[rev-vdW-DF2] surface reaction SiH2I2* → SiHI2* + H* on the silicon-terminated (111) face of C54-phase TiSi2 at an initial CH3CH(CH3)O coverage of 4.4 per nm², slab cell with a surface area of 1.36 nm² (remark: this method missed its lab check on clean surfaces' barriers; the surface itself rearranges; the layer rearranges into a higher form than its reference, and a lower one may exist; the layer has a lower arrangement that the search missed; counts from the reactant's rearranged layer; the top may be too high, as its layer is in a higher form than the reactant's; the search may have missed a lower arrangement of the layer): E_a,rev (from separately adsorbed products) = 1.57 eV
[PBE0-D3(BJ) on r²SCAN+rVV10 geometries] hydrogenated amorphous silicon carbide (SiC:H) with 42% H (modelled as Si40C44H60), reaction Si-H + CH3OH → Si-OCH3 + H2 of one molecule with one Si-H bond, at one 1.48 Å bond picked as typical, with the attacked Si bonded to 1 H and 3 C, and the leaving H to 1 Si (remark: the same calculation in r2SCAN+rVV10 missed its lab check on reaction energies; the glass is a bond-switching model): ΔE_r (free gas + empty glass → reacted glass + free gaseous byproduct, < 0 if favorable) = 0.13 eV
[r²SCAN on r²SCAN+rVV10 geometries] Si(110), with one H on each top Si atom, O atom (bonded to Ru, and to Si of the surface; one of 2 alike) of intact adsorbed RuO4, coverage 0.80 per nm² (remark: at best metastable, as a reacted form is lower; a bond of the surface opens): Bader atomic charge q(O) in the electronic ground state = -1.14 e, spread of the O 1s initial-state shifts across like atoms (highest minus lowest) = 0.18 eV
[DD-PBE0 on HSE06 geometries] 3C-GaP, Si(P), charge 0, spin 1/2, about Cs symmetry, nucleus: P with 4 Ga at 2.36 to 2.39 Å, 3.82 Å from the atom with the most spin, mean of 2 alike (remark: probably depends on the cell's size; sensitive to the k-mesh): local spin population from Voronoi analysis = 0.047 electrons
[ωB97X-D3(BJ)] gaseous Ta(NH2)3Cl2: electric dipole moment = 1.20 D
[LAK on r²SCAN geometries] amorphous In-Ga-Zn-O (In:Ga:Zn = 2:1:2), In atom (bonded to 6 O at 2.13 to 2.28 Å), defect-free, melt-quenched sample 6 (remark: such values missed their lab check, which had only other elements; a learned potential made the glass): C_Q(¹¹⁵In) = -99 MHz
[rev-vdW-DF2] SiH3SiHSiH3/Si-terminated Mo3Si(110) with an Cl precoverage of 8.9 nm⁻², slab cell with a surface area of 1.35 nm² (remark: the layer rearranges into a higher form than its reference, and a lower one may exist): minimum Si-Si bond length between adsorbate and surface = 2.46 Å, minimum bond length from adsorbed-species silicon to surface molybdenum = 2.65 Å, minimum bond length from adsorbed-species hydrogen to surface molybdenum = 1.89 Å, d_max(Si-H) within the adsorbate = 1.63 Å, longest Si-Si bond length in the adsorbate = 2.45 Å
[r²SCAN with semicore states] amorphous In-Zn-O with In:Zn = 5:1, Zn atom (bonded to 4 O at 1.97 to 2.04 Å), defect-free, melt-quenched sample 3 (remark: such values missed their lab check; a learned potential made the glass): ⁶⁷Zn NQCC (C_Q) = 17.1 MHz
[RPBE//r²SCAN+rVV10] (2×1)-reconstructed Si0.5Ge0.5(100) surface with each dimer atom terminated by one chlorine atom, etch step (*Ge)2SiCl2 → the surface without it + SiCl2(g) (SiCl2 leaving; once the site has reacted with 1 HCl), at the Si that starts bonded to Cl at 2.05, Cl at 2.07, Ge at 2.40 and Ge at 2.41 Å, whose 2.41 Å bond breaks, whose 2.40 Å bond breaks, 1.22 nm² cell (remark: not checked against measurements; includes the strain of a crowded layer; one random arrangement of the alloy): reaction energy to the pre-desorption adsorbed state = 0.94 eV
[rev-vdW-DF2//r²SCAN+rVV10] bare GaN(10-10), reaction TiCl4 → TiCl3* + Cl* (dissociative adsorption), A_cell = 0.99 nm² (remark: r2SCAN+rVV10 missed its lab check on barriers; a higher saddle may lie on the way; other bonds change too; the saddle covers only a later part of the step): activation energy measured from the first image of the path = 0.07 eV, barrier height measured from the separated reactants = -2.79 eV
[r²SCAN+rVV10//rev-vdW-DF2] O3 adsorbed on the (211) face of rhodium after preadsorption of 1.7 C5H4CH3 groups per nm², slab cell with a surface area of 1.78 nm² (remark: the same calculation in rev-vdW-DF2 missed its lab check on clean surfaces; an adsorbed state may be short-lived; it may split as it lands; the layer has a lower arrangement that the search missed; the slab's lower magnetic state isn't used): adsorption energy, with more negative values meaning stronger binding = -3.64 eV
[r²SCAN+rVV10] low-cristobalite SiO2(101) (single-silanol coverage: 4.9 nm⁻²), band of the bend of CH bonded to two C and Hf (mixed with the C-C stretch of CH bonded to two C and Hf; the highest in wavenumber of 6 such; 2 modes per cell) at the reacting site after the step O-H* + HfCp(NMe2)3 → O-Hf(C5H5)(NMe2)2* + HNMe2, 1.6 nm² per periodic cell (remark: the product may have lower forms): contrib. of named motion to band = 55 %
[r²SCAN + defect scattering theory] Pt2Si [I4/mmm], interstitial O next to a vacancy of Si, in a hole beside the vacant site (remark: not checked against measurements): direction-averaged residual resistivity per atomic percent in the dilute limit = 24.3 μΩ cm per at.%, residual resistivity increase per at.% of defects along [100], dilute limit = 30.7 μΩ cm per at.%, c-axis residual resistivity per atomic percent in the dilute limit = 11.4 μΩ cm per at.%
[rev-vdW-DF2 + harmonic transition-state theory] H diffusing outward at the Mo/Si-terminated (110) surface of MoSi2 in its tetragonal form, most weakly bound H of a 9.3 atoms/nm² adlayer (5 per cell), others left on the surface, from its most stable site ≤2.15 Å deep to the most stable surface site, no tunneling (remark: not checked against measurements): decimal logarithm of the rate constant k in reciprocal seconds at 200 °C = 10.9, decimal logarithm of the rate constant k in reciprocal seconds at 300 °C = 11.3, decimal logarithm of the rate constant k in reciprocal seconds at 400 °C = 11.6
[G0W0@ωB97X-D3(BJ)//ωB97X-D3(BJ)] gaseous YOF, name: fluorooxoyttrium (remark: not checked against measurements): binding energy of occupied level 1, counted from the highest, with levels of like energy grouped = 9.1 eV, binding energy of occupied level 2, counted from the highest, with levels of like energy grouped = 9.4 eV, binding energy of occupied level 3, counted from the highest, with levels of like energy grouped = 13.0 eV, binding energy of occupied level 4, counted from the highest, with levels of like energy grouped = 24.1 eV, binding energy of occupied level 5, counted from the highest, with levels of like energy grouped = 31.3 eV, binding energy of occupied level 6, counted from the highest, with levels of like energy grouped = 32.4 eV
[HSE06 ΔSCF on r²SCAN geometries] a-InGaZnO4 obtained at a quenching rate of 3 K ps⁻¹, random atom, undefected (remark: not checked against measurements; a learned potential made the glass): Ga 2p XPS binding-energy shift from the element's mean in the defect-free film (16-site average) = -0.07 eV, ΔBE(Ga 2p) relative to the Ga mean in the defect-free film (min of 16 sites) = -0.57 eV, maximum ΔE_B(Ga 2p) over 16 sites, referenced to the mean for Ga in the defect-free film = 0.40 eV, 1σ of the Ga 2p CLS (N = 16 sites) = 0.26 eV, average Ga 2p chemical shift for gallium bonded to 4 O (13 sites, relative to the mean gallium binding energy in the defect-free film) = -0.11 eV
[r2SCAN] 2H-AlN, S(N), total magnetic moment 0 μB for q = +1 and 1 μB for q = 0: total mass-weighted distortion ΔQ (+1/0) = 1.88 amu^½ Å, largest atomic displacement between the +1 and 0 charge states = 0.21 Å
[RPBE on rescaled rev-vdW-DF2 geometries] nitrogen interstitial in the subsurface region of NiAl(100) (Al-terminated), 4.5 N/nm² adlayer (3 per cell), weakest-bound atom placed in its most stable position at most 2.15 Å beneath the surface, all others adsorbed (remark: the same calculation in rev-vdW-DF2 missed its lab check on pure metals): E_rel with respect to N_ads = 1.87 eV
[r²SCAN-D4//ωB97X-D3(BJ)] gas-phase ion-pair formation e⁻ + TaCl3(NMe2) → TaCl3⁻ + NMe2⁺ (rearranged) + e⁻ (remark: not checked against measurements; a ground state's spin is unsure): minimum energy thermochemically required for the reaction at 0 K = 8.38 eV
[optB88-vdW//rev-vdW-DF2] reaction NH3* + F* → NH2* + HF* on Ru(0001) precovered with 13.8 O per nm², slab cell with a surface area of 1.02 nm² (remark: not checked against measurements; the layer rearranges into a higher form than its reference, and a lower one may exist): reaction energy with each species adsorbed separately = -0.23 eV
[HISS] monoclinic HfO2, nearest-neighbor Ca(Hf)–H(i) pair, total magnetic moment 1 μB for q = 0 and 0 μB for q = -1 (remark: one charge is never the lowest (negative U); from an extrapolated curve; such values missed their lab check): reorganization energy in charge state 0, from the optimized geometry of charge state -1 = 1.43 eV, HR factor, q = 0, starting at the q = -1 geometry = 46
[r²SCAN+rVV10 on r²SCAN geometries] Ru atom inserted into amorphous Ge2As3Se5, q = 0, cell-to-cell mean (remark: not checked against measurements; a learned potential made the glass; the guest binds to a flaw of the glass in some cells; the glass settles at the lowest site, which raises the barrier; a lower path may be missing): barrier for 10 Å migration out of its deepest site = 2.27 eV
[r2SCAN] Cu2O [#224], Pd(i): Bader charge on Pd for defect charge state q = 0 = -0.20 e, Bader charge on Pd for defect charge state q = -1 = -0.35 e
[r2SCAN] amorphous In-Ga-Zn-O (In:Ga:Zn = 5:1:6), In atom (bonded to 5 O; 3.63 Å from the defect) at an O vacancy holding two H (charge 0; as two H on metals; the missing O was bonded to 1 In and 2 Zn; nearest metals Zn at 1.9 Å, In at 2.1 Å, Zn at 2.1 Å, Zn at 2.8 Å and Zn at 3.0 Å) (remark: not checked against measurements; a learned potential made the glass; includes a lasting rearrangement of the glass; with the core hole its sign may differ): In 1s binding energy shift without final-state effects, relative to the In average in the defect-free film = 0.62 eV, In 1s binding energy shift without final-state effects, relative to the same atom in the absence of the defect = 0.00 eV